Computed values

rev-vdW-DF2 predicts that a neutral Pt_Mo center in Mo₂RhPt [P4/mmm, tetragonal] (32-atom cell) has a N(E) within ~0.4 eV of EF of 0.808 states/eV per atom.

PBEsol gives V4N2PAs [P-6m2] an E_f of -0.97 eV per atom.